electron-induced heterolytic cleavage Nb(O)H → NbH⁺ + O⁻ in the gas phase by PBE0-D3(BJ)//ωB97X-D3(BJ) (remark: not checked against measurements) -> thermochemical threshold E_th(0 K) 13.13 eV
gas-phase dissociative ionization e⁻ + TeCl(NHMe) → TeCl + NHMe⁺ (rearranged) + 2 e⁻ by PBE0-D3(BJ)//ωB97X-D3(BJ) (remark: not checked against measurements) -> thermochemical threshold E_th(0 K) 8.22 eV